PET-OMat-S (machine-learned potential) predicts that orthorhombic NaMnAsO4 (#62) (+3.6% [010]/[100] shear strain) (remark: not the ground state) has an E_strain of 2.049 meV per atom and a shearing stress of 1.359 GPa.

GGA-PBE gives rhombohedral Li2MnV3O8 (#160) (uniaxial strain ε = -1% along [0001]) a maximum local spin moment of 4.121 μ_B, an E_strain of 0.608 meV per atom and a σ_uniaxial (tensile > 0) of -1.587 GPa.

GGA-PBE predicts that tetragonal Ba2ZrTiO6 (#123) (ε_biax = -4.5% in the (001) plane, all other strains zero) has an average in-plane stress (tensile positive) of -22.11 GPa.

PET-OMat-S (machine-learned potential) predicts that fluorite-type LuH2 (Fm-3m) has a polycrystalline shear modulus in the Voigt-Reuss-Hill approximation of 58.43 GPa, a Hill-averaged Young's modulus of 143.7 GPa, an elastic constant C11 of 136.6 GPa, an elastic constant C12 of 64.44 GPa, an elastic constant C44 of 80.74 GPa and an isotropic Poisson ratio (VRH) of 0.229.